cubic ScVAl₄ intermetallic (F4̄3m) was studied in r2SCAN, where its formation energy per atom equals -0.29 eV atom⁻¹.

Within HSE06, monoclinic AgCl₂ (silver chloride) (P2/c) is found to have a formation energy per atom of -0.37 eV atom⁻¹.

monoclinic Mo₅O₁₄Cl₂ (Pc) was studied in r2SCAN+rVV10, where its formation energy per atom equals -1.98 eV atom⁻¹.

Within r2SCANh, monoclinic NaMnO₂ (sodium manganese oxide) (C2/c) is found to have a formation energy per atom of -2.04 eV atom⁻¹.

Within PBE, L12 ScPd₃ (Pm3̄m) is found to have a formation energy per atom of -0.85 eV atom⁻¹.

Within HSE06, Li2SrMgF6 (R3) is found to have a formation energy per atom of -3.47 eV atom⁻¹.

tetragonal ZrTaIr₂ intermetallic (P4/mmm) was studied in PBE, where its formation energy per atom equals -0.67 eV atom⁻¹.

Within r2SCAN, rhombohedral Y₂Mn₃Fe intermetallic (R3̄m) is found to have a formation energy per atom of 0.02 eV atom⁻¹.